Calculated properties

Q: What does DFT (r2SCAN) give for nitrogen substituting for oxygen (N_O) in CaO [P6₃/mmc, No. 194] (1 in every 16 substituted)?
A: The total magnetic moment per cell is 1 Bohr magnetons and the largest atomic spin magnetic moment is 0.801 Bohr magnetons.

Task: estimate the hybrid DFT (HSE06) result for a neutral phosphorus interstitial (Pᵢ) in NiHfP₂ [P4/nmm, No. 129] (32-atom supercell, elemental reference states) (remark: doubtful: it includes the strain energy of another functional's geometry).
Answer: formation energy E_f 4.35 eV